Calculated properties

Formula, Space group, Case, Functional, Remark, Result, experimental value
Au2 Yb1(121) slab, "Imma, No. 74", -, r2SCAN+rVV10, -, E_surf 1.06 J/m^2, -
Lu1 Os2 Zr1, "Fm-3m, No. 225", -, r2SCAN, -, density 15.07 g/cm³; cohesive energy (E_coh) 7.01 eV/atom; Fermi-level density of states 0.476 per eV per atom, -
B2 C2 Gd1, "P4/mbm, No. 127", -, r2SCAN, -, net spin moment 0.00 Bohr magnetons per atom, -
Er1 Os2 Zr1, "P4/mmm, No. 123", -, PBEsol, -, cell volume per atom 17.8 Å3/atom, -
B2 Rh3 Y1, "P6/mmm, No. 191", -, r2SCAN, -, cell volume per atom 13.1 Å3/atom, -
Be1 Ca1 O2, "I-42d, No. 122", compare: mixture, RPBE, -, E_g (RPBE) 4.86 eV, -
I1 K3 O1, "Pm-3m, No. 221", -, HSE06, -, calculated smallest valence-to-conduction band separation at the same k-point 2.37 eV, -
F5 K1 Te1, "P4/nmm, No. 129", -, r2SCAN, -, density 3.78 g/cm³; E_hull (compound itself excluded from the hull) 6 meV per atom; cohesive energy (E_coh) 3.64 eV/atom, "F5 K1 Te1 (Pbcm): density = 3.547 g/cm³ (single crystal, 298 K, X-ray density)"
"Si: silicon with 1 N and 1 H added, and 3 Si removed, in charge state −2, structure b8916f", -, -, PBEsol, -, energy relative to the initial configuration -1.61 eV, -
Cl2 Nd2 O7 Ta2, "C2/m, No. 12", -, r2SCAN, no self-trapped carrier was found, energy gain on self-trapping of an excess electron 0.00 eV, -
Cu4ZrS4, P-42m, -, HSE06+D3, -, cell volume per atom 18.4 Å3/atom, -
3C-SiC(111) C face with a mixed CN/As (2:1) termination at a strain of −2.5%, -, -, LDA, -, grafting energy E_graft 0.320 eV per site; surface ionization potential 9.84 eV; electron affinity (EA) 8.71 eV, -
B6 Mo1 V2, "P6/mmm, No. 191", -, r2SCAN, -, ΔE_f -0.60 eV/atom, -
"10 µm of 3C-C, doped to 7e15 cm⁻³", -, -, PBEsol, -, ΔE_f relative to the binaries 0.0 meV per atom, -
S7 Sn4 Sr3, "Cm, No. 8", -, HSE06, -, calculated energy gap 1.15 eV, -
F3 O1 Ta1(100) slab, "Cmcm, No. 63", -, r2SCAN+rVV10, -, VBM depth below vacuum 10.03 eV, -
"HfO2: polar orthorhombic HfO2 with 1 La, 1 O and 1 Ta added, and 2 Hf removed, in charge state −2, structure 144295", -, -, r2SCAN, -, energy relative to the initial configuration -0.08 eV, -
PbHgF6, R-3, -, r2SCAN, -, net spin moment 0.00 Bohr magnetons per atom, -
Rb2PdTe2, Immm, (100) surface, r2SCAN+rVV10, -, E_surf 0.44 J/m^2, -
Al3 Zr2, "Fdd2, No. 43", -, r2SCAN, -, cell volume per atom 18.6 Å3/atom, -
Li1 Mg1 Pd1, "Cmmm, No. 65", -, r2SCAN, -, cell volume per atom 15.8 Å3/atom, -
B3 Li4 N3 Te2, "P321, No. 150", -, HSE06+D3, -, calculated energy gap 3.39 eV, -
Be2SiAs2I2, P-4m2, -, HSE06+D3, -, ΔE_f -0.40 eV/atom, -
Eu1 Mg2 N2, "P-3m1, No. 164", -, r2SCAN, the magnetic order is undecided, maximum on-site magnetic moment 6.70 μB; saturation magnetisation μ_0M_s 1.18 T; absolute DOS spin polarization at E_F 100 %; ferromagnetic stabilization energy relative to the lowest competing magnetic order 0.0 meV per magnetic atom, -